DFT results

Q: What does PBEsol give for boundary diffusion of Be in fcc Rh along the Σ11 (113)[1-10] symmetric tilt boundary (remark: the same calculation in r2SCAN missed its lab check)?
A: The energy penalty for substitutional occupancy by Be relative to its most stable state there is 0.00 eV, the energy of the Be_Rh–V_Rh pair relative to the most stable Be state there is 1.73 eV and the excess energy of interstitial or interstitialcy Be over the most favorable Be state there is 0.03 eV.